DFT results

Within LDA, a neutral Ti-on-Sn antisite in ScTiSnN (P63mc) (32-atom cell) is found to have a N(E) within ~0.4 eV of E_F of 0.593 states/eV per atom. A Cd atom occupying an Ag lattice site (Cd_Ag) (site 2 of 2) in tetragonal magnesium silver tin telluride MgAg2SnTe4 (No. 82) (1-in-8 replacement) was studied in BEEF-vdW (remark: doubtful: it includes the strain energy of another functional's geometry), where its substitution energy E_sub equals -0.5 eV. Within HSE06, hexagonal tantalum molybdenum nitride Ta5MoN6 (No. 174) is found to have a heat of formation of -1.1 eV per atom. Within HSEsol+SOC, rhombohedral Y2CBr2 (No. 166) is found to have a computed minimum direct energy gap of 1.615 eV and an orientationally averaged effective hole mass (harmonic average) of 0.856 m0. Within r2SCAN, the (100) face of tetragonal Pt2CuIn intermetallic (No. 139) (6.0 Å slab) is found to have a N(E) within ~0.2 eV of E_F of 0.355 states/eV per atom. Within r2SCAN, an As atom occupying a S lattice site (As_S) (site 1 of 7) in monoclinic Mg2Zn6S7Se (No. 6) (1-in-14 replacement) (remark: doubtful) is found to have a total spin magnetic moment of the cell of 0.333 μ_B and a largest single-site spin moment (m_max) of 0.124 μ_B. The (11-20) surface of YInSnBr6 (P312) (11.1 Å film) was studied in LDA (remark: doubtful: it includes the strain energy of another functional's geometry), where its surface formation energy equals 0.3 J/m². Within r2SCAN, a free-standing 2D crystal of rhombohedral GeBi2S4 (No. 166) (layer number N = 1) is found to have a CBM depth below vacuum of 5.0 eV. The (110) face of tetragonal Mg4Ag5Zn intermetallic (No. 123) (9.2 Å slab) was studied in vdW-DF-cx (remark: doubtful: it includes the strain energy of another functional's geometry), where its surface formation energy equals 1.2 J/m². tetragonal Hf2IrCo2 intermetallic (No. 127) was studied in PBEsol (remark: without LO-TO splitting), where its maximum zone-center phonon frequency (no LO-TO splitting) equals 298 1/cm. Within PBEsol, the (100) face of orthorhombic YFeO3 (No. 62) (11.1 Å slab) is found to have a N(E) within ~0.2 eV of E_F of 0.485 states/eV per atom, a spin polarization around the Fermi energy of -63.74 % and a largest single-site spin moment (m_max) of 2.751 μ_B. Within PBEsol, the (110) face of orthorhombic BaPtPdAl2 intermetallic (No. 67) (4.5 Å slab) is found to have a surface formation energy of 0.9 J/m². Within r2SCAN, Co2VSi2 (I4/mmm) is found to have a N(E) within ~0.4 eV of E_F of 0.691 states/eV per atom. Within HSE06, a Si atom occupying a Ge lattice site (Si_Ge) in cubic strontium lanthanum gold germanide SrLaAuGe (No. 216) (1-in-8 replacement) (remark: doubtful: it includes the strain energy of another functional's geometry) is found to have a substitution energy E_sub of 0.5 eV. Within r2SCAN+SOC, the (0001) face of hexagonal Ti4Ir3 intermetallic (No. 176) (11.0 Å slab) is found to have a WF of 4.3 eV. Within PBEsol, orthorhombic Fe4PtNi intermetallic (No. 47) (remark: doubtful) is found to have a N(E) within ~0.2 eV of E_F of 0.918 states/eV per atom and a spin polarization around the Fermi energy of -53.99 %.